Task: estimate the DFT-PBEsol result for orthorhombic Hf3CoGe2 (space group Pnma).
Answer: lowest zone-centre optic mode frequency (negative when imaginary) 47.81 cm-1

Q: What does PET-MAD-S 1.6 (machine-learned potential) give for ScNbB3 (space group Cmcm)?
A: The lowest zone-centre optic mode frequency (negative when imaginary) is 157.2 cm-1.

Task: estimate the EAM (force field) result for tetragonal TiW4 (space group I4/m).
Answer: lowest zone-centre optic mode frequency (negative when imaginary) 127.4 cm-1

Task: estimate the DFT-r2SCAN result for orthorhombic BaCaHgBi2 (space group Cmc21).
Answer: lowest zone-centre optic mode frequency (negative when imaginary) 28.09 cm-1

Task: estimate the PET-OMat-S (machine-learned potential) result for orthorhombic MnFeNi2 (space group Pmmm) (remark: not the ground state; doubtful: it relaxed to a cell whose proportions differ from the given one's by over 8%).
Answer: lowest zone-centre optic mode frequency (negative when imaginary) 144.6 cm-1

Q: What does MACE-MPA-0 (machine-learned potential) give for rhombohedral Ni3AuBi8 (space group R-3)?
A: The lowest zone-centre optic mode frequency (negative when imaginary) is 27.68 cm-1.

Q: What does DFT-PBEsol give for orthorhombic Ca3Pd2Au (space group Cmmm)?
A: The lowest zone-centre optic mode frequency (negative when imaginary) is 25.67 cm-1.

Q: What does DFT-r2SCAN give for rhombohedral PdRuF6 (space group R-3)?
A: The lowest zone-centre optic mode frequency (negative when imaginary) is -895.4 cm-1.

Q: What does rVV10 give for monoclinic ZrTeS4 (space group P2/m)?
A: The lowest zone-centre optic mode frequency (negative when imaginary) is 39.99 cm-1.

Task: estimate the DFT-PBEsol result for tetragonal MgYAu2 (space group P4/mmm).
Answer: lowest zone-centre optic mode frequency (negative when imaginary) 63.51 cm-1

Task: estimate the DFT-PBEsol result for V4Cr5 (space group I4/mmm).
Answer: lowest zone-centre optic mode frequency (negative when imaginary) 175.7 cm-1

Q: What does DFT-PBEsol give for monoclinic Rb2CdSbH (space group P21/m)?
A: The lowest zone-centre optic mode frequency (negative when imaginary) is 28.24 cm-1.

Q: What does rVV10 give for monoclinic IrSnS4 (space group P2/m)?
A: The lowest zone-centre optic mode frequency (negative when imaginary) is 83.00 cm-1.

Task: estimate the PET-MAD-S 1.6 (machine-learned potential) result for rhombohedral Pt2AgCu4 (space group R3m).
Answer: lowest zone-centre optic mode frequency (negative when imaginary) 37.30 cm-1

Task: estimate the MACE-MPA-0 (machine-learned potential) result for orthorhombic TaIr5 (space group Cmmm).
Answer: lowest zone-centre optic mode frequency (negative when imaginary) 99.03 cm-1

Q: What does DFT-PBEsol give for tetragonal PdNiCu (space group I4mm)?
A: The lowest zone-centre optic mode frequency (negative when imaginary) is 154.3 cm-1.

Task: estimate the DFT-PBEsol result for SrSnS2F (space group P4/nmm).
Answer: lowest zone-centre optic mode frequency (negative when imaginary) 39.32 cm-1

Task: estimate the SevenNet-l3i5 (machine-learned potential) result for orthorhombic Sr2Au (space group Pnnm).
Answer: lowest zone-centre optic mode frequency (negative when imaginary) 28.94 cm-1

Task: estimate the DFT-PBEsol result for trigonal YCu2As2 (space group P-3m1).
Answer: lowest zone-centre optic mode frequency (negative when imaginary) 66.93 cm-1

Q: What does PET-MAD-S 1.6 (machine-learned potential) give for Sc3Pd2Zn (space group P4/mmm)?
A: The lowest zone-centre optic mode frequency (negative when imaginary) is 80.49 cm-1.

Q: What does DFT-PBEsol give for MgAu3Zn4 (space group C2/m)?
A: The lowest zone-centre optic mode frequency (negative when imaginary) is 43.03 cm-1.

Q: What does DFT-PBEsol give for orthorhombic V2FeGa (space group Ama2)?
A: The lowest zone-centre optic mode frequency (negative when imaginary) is 140.8 cm-1.

Task: estimate the EAM (force field) result for tetragonal MoCuAl4 (space group P4/mmm) (remark: doubtful: it relaxed to a cell whose proportions differ from the given one's by over 8%).
Answer: lowest zone-centre optic mode frequency (negative when imaginary) 76.68 cm-1

Task: estimate the PET-OMat-S (machine-learned potential) result for trigonal CsKNaP (space group P-3m1) (remark: doubtful: it relaxed to a cell whose proportions differ from the given one's by over 8%).
Answer: lowest zone-centre optic mode frequency (negative when imaginary) 28.34 cm-1

Task: estimate the PET-OMat-S (machine-learned potential) result for monoclinic CoPS (space group P21/c).
Answer: lowest zone-centre optic mode frequency (negative when imaginary) 168.5 cm-1

Q: What does DFT-PBEsol give for monoclinic BaLaAgS3 (space group P21/m)?
A: The lowest zone-centre optic mode frequency (negative when imaginary) is 58.51 cm-1.

Q: What does DFT-PBEsol give for tetragonal RuRh3 (space group I4/mmm)?
A: The lowest zone-centre optic mode frequency (negative when imaginary) is 178.4 cm-1.

Task: estimate the SevenNet-0 (machine-learned potential) result for tetragonal YCuBC (space group P4/nmm).
Answer: lowest zone-centre optic mode frequency (negative when imaginary) 104.9 cm-1

Task: estimate the DFT-PBEsol result for Y2Sc4Sn3O2 (space group I4/mmm).
Answer: lowest zone-centre optic mode frequency (negative when imaginary) 60.30 cm-1

Q: What does DFT-PBEsol give for W8Mo (space group I4/mmm)?
A: The lowest zone-centre optic mode frequency (negative when imaginary) is 124.0 cm-1.

Task: estimate the EAM (force field) result for AgCu6 (space group Immm).
Answer: lowest zone-centre optic mode frequency (negative when imaginary) 65.72 cm-1

Q: What does DFT-PBEsol give for trigonal KGeO6I (space group P312)?
A: The lowest zone-centre optic mode frequency (negative when imaginary) is 103.4 cm-1.